Calculated properties

## dwornikite (NiSO4·H2O)
PBE0 results
spin magnetic moment μS on the nickel atom: 1.75 μB